1. monoclinic ordered Cs₀.₅Na₀.₅Sn (P2₁/c, No. 14): hybrid DFT (HSE06) computed smallest valence-to-conduction band separation at the same k-point 1.34 eV